Computed values

* MgHg3Te4 (P-4m2, tetragonal): revTPSS mean atomic volume 35.2 Å³/atom
* Cu2HgSiSe4 (I-42m, tetragonal): r2SCAN (remark: without LO-TO splitting) highest-frequency Γ mode without LO–TO splitting 404 cm^-1